Q: What does r2SCAN give for LiBiGe2O6 (C2/c)?
A: The effective mass of holes at 8° to the bc-plane normal is 4.2 m₀, the hole effective mass along b is 7.3 m₀ and the hole mass 8° off the c-axis is 8.2 m₀.

Q: What does r2SCAN give for Ti3NiIr2Zn2Al (Amm2)?
A: The stiffness coefficient c44 is 67.2 GPa, the stiffness coefficient c55 is 69.8 GPa and the stiffness coefficient c66 is 74.1 GPa.

Q: What does r2SCAN+rVV10 give for La3PtTe2 (I4/mmm)?
A: The bulk modulus is 55.0 GPa.

Q: What does r2SCAN give for Ag3Au3In2 (Pmmm)?
A: The N(EF) including spin-orbit coupling is 0.28 per eV per atom.

Task: estimate the r2SCAN+rVV10 result for the 119Sn Mössbauer spectrum of SnBiAs2 (R3m).
Answer: Sn isomer shift δ (vs. CaSnO3 or SnO2) 2.52 mm/s

Task: estimate the r2SCAN result for Y8As4PSe3 (R-3m).
Answer: volume 24 Å3/atom

Task: estimate the r2SCAN+rVV10 result for CsHgAmSe3 (Cmcm).
Answer: magnitude of the spin contribution to the americium magnetic moment in the presence of SOC 5.81 Bohr magnetons and total spin magnetic moment with spin-orbit coupling 5.85 μB per formula unit

Q: What does HSE06 give for Ca3Al2N4 (P2_12_12_1)?
A: The calculated band gap Eg is 3.4 eV.